Computed values

compound; symmetry; case; theory; remark; result; experiment
TiTaCu2; P-6m2; -; PET-OMAD-S (machine-learned potential); -; V/N 14.5 Å^3/atom; -
CuAl; P2/m; -; r2SCAN; -; "crystal density 5.704 g cm⁻³; avg. NN distance r_NN 2.544 angstrom; a 4.336 angstrom; unit-cell parameter b 2.745 angstrom; c 6.646 angstrom; conventional unit cell angle β 91.69 deg"; CuAl (body-centered orthorhombic): density = 5.13 g/cm³
hcp scandium; -; -4.5% [0001] uniaxial strain; PW91; -; "near-Fermi-level density of states (DOS, window half-width ≈ 0.2 eV) 1.808 states/eV per atom; mean carrier speed at the Fermi energy 2.641 10⁵ m/s; direction-averaged Drude plasma frequency 4.096 eV; bare in-plane plasma frequency ω_p,ab 3.355 eV; Drude plasma frequency for light polarized along c 5.275 eV; orientationally averaged ρλ figure of merit 8.721 10⁻¹⁶ Ω m²"; -
antifluorite rubidium sulfide; Fm-3m; external pressure of 2 GPa; r²SCAN+rVV10; -; electron effective mass m* 0.35 m_e; -
zinc-blende cadmium telluride; -; +1.5% [001] uniaxial strain; r2SCAN; -; "hole effective mass m_h* harmonically averaged over directions 0.204 m_e; E_strain 0.603 meV atom⁻¹; longitudinal stress in uniaxial tension (+) or compression (−) 0.374 GPa"; unstrained CdTe (zincblende, F-43m): hole mass = 0.63 m_e (300 K)
In3BN4; R-3m; -; PBEsol; -; hole effective mass m_h* harmonically averaged over directions 0.558 m_e; -
Zn2SSe; P-4m2; (001) plane strained biaxially by +3%; PBE+D3(BJ); -; "E_strain 8.657 meV atom⁻¹; avg. in-plane stress (+ = tension) 2.212 GPa"; -
IrCuAl2; P4/mmm; -; PBEsol; without LO-TO splitting; ω_max(Γ) 397 cm-1; -